Calculated properties

Compound  Symmetry  Theory  Result
P2 S6 Ti1  No. 84  r2SCAN  calculated minimum direct band gap 1.36 eV
AgIr2F11  I4/mcm  HSE06  calculated minimum direct band gap 1.75 eV
Br6 Hf1 Na1 Rb1  No. 163  HSE06  calculated minimum direct band gap 4.73 eV; calculated band-gap energy (incl. SOC) 4.57 eV; calculated spin-orbit-corrected direct band-gap energy 4.57 eV
O24 P6 Sn1 Ta3  No. 146  HSE06  calculated minimum direct band gap 0.87 eV
Sr2InPuO6  P21/c  HSE06  calculated minimum direct band gap 2.93 eV
Ba1 Co2 F6  No. 162  HSE06  calculated minimum direct band gap 5.09 eV
Ce2ThPu3P6  C2/m  r2SCAN  calculated minimum direct band gap 0.11 eV
Br4 S2 Tl2 U1  No. 12  HSE06  calculated minimum direct band gap 2.57 eV; calculated band-gap energy (incl. SOC) 2.14 eV; calculated spin-orbit-corrected direct band-gap energy 2.27 eV
Fr2TeBr4Cl2  I4/mmm  HSE06  calculated minimum direct band gap 3.02 eV; calculated band-gap energy (incl. SOC) 2.56 eV; calculated spin-orbit-corrected direct band-gap energy 2.90 eV
Cr1 I6 Y1  No. 5  HSE06  calculated minimum direct band gap 2.11 eV; calculated band-gap energy (incl. SOC) 1.65 eV
Na1 Rb3 S8 U3  No. 166  HSE06  calculated minimum direct band gap 2.50 eV
ZnPdBr6  C2/m  HSE06  calculated minimum direct band gap 1.32 eV; calculated band-gap energy (incl. SOC) 1.18 eV
Ba2 H6 Li1 Na1  No. 225  HSE06  calculated minimum direct band gap 3.15 eV; calculated band-gap energy (incl. SOC) 3.15 eV
Br2 Cd1 H2 Se1  No. 36  HSE06  calculated minimum direct band gap 4.02 eV; calculated band-gap energy (incl. SOC) 3.90 eV
Br3 Cl1 Cs2 Pb1  No. 71  r²SCAN+rVV10  calculated minimum direct band gap 2.56 eV; calculated band-gap energy (incl. SOC) 1.73 eV
Ag4 Ge2 Hg1 S7  No. 9  HSE06  calculated minimum direct band gap 1.67 eV; calculated band-gap energy (incl. SOC) 1.62 eV; calculated spin-orbit-corrected direct band-gap energy 1.66 eV